Formula  Space group  Case  Method  Remark  Result  measured
Co2TiSi2  I4/mmm  -  DFT (PBEsol)  -  average volume per atom 12 Å³ per atom  -
K₂Ag₂TiS₄  P2, No. 3  C222-ordered, unlike-pair fraction 50%  hybrid DFT (HSE06)  doubtful: it includes the strain energy of another functional's geometry  E_rel (reference: C222 ordering, 100% unlike pairs) 47.29 meV atom⁻¹  -
ordered In₀.₄Al₀.₆As₀.₂Sb₀.₈  Cm, No. 8  lattice fixed to that of Ga₂Al₃AsSb₄  DFT (r2SCAN)  -  calculated lowest direct band-gap energy E_dir 1.239 eV  -
SnI₄  I-42m, No. 121  -  r²SCAN+D3(BJ)  -  ρ_calc 4.494 g/cm^3; avg. NN distance r_NN 2.685 Å; cell parameter a 6.209 Å; c lattice constant 12.01 Å; average distance from the Sn site to its 4 nearest neighbors 2.685 Å  SnI4 (cubic, Pa-3): density = 4.46 g/cm³ (298 K)
Mg₆SnAl  P4/mmm, No. 123  +1.5% (100) biaxial strain  DFT (PBEsol)  -  near-Fermi-level density of states (DOS, window half-width ≈ 0.2 eV) 0.426 states/eV per atom; strain-induced change in total energy 2.736 meV atom⁻¹; average of the two in-plane principal stresses (tension taken as positive) 1.096 GPa  -
ordered In₀.₈Ga₀.₂As₀.₂Sb₀.₈  Imm2, No. 44  -1.6% (001) biaxial strain  hybrid DFT (HSE06)  -  calculated E_g 0.2 eV  -
CrMn₂Fe  Fm-3m, No. 225  -  DFT (r2SCAN)  doubtful  near-Fermi-level density of states (DOS, window half-width ≈ 0.2 eV) 0.629 states/eV per atom; Fermi-surface average of v_F 1.612 10⁵ m/s; spin polarization around the Fermi energy 88.07 %; maximum atom-resolved spin moment 3.293 μ_B  -
Ta3Nb2W3  Immm  -  HISS  -  average volume per atom 17 Å³ per atom  -